DFT results

Task: estimate the harmonic transition-state theory on rev-vdW-DF2 result for the reaction C2H5* → CH3* + CH2* on Ru(0001) (remark: this method missed its lab check on barriers).
Answer: log10 k_fwd (s⁻¹) at 200 °C 4.2, log10 k_fwd (s⁻¹) at 300 °C 5.9, log10 k_fwd (s⁻¹) at 400 °C 7.0 and log10 of the reverse rate constant in s⁻¹ at 300 °C, per site at unit coverages 1.5